- trigonal LaInGe in P3m1, #156: BLYP (remark: doubtful: it includes the strain energy of another functional's geometry) formation energy -0.56 eV/atom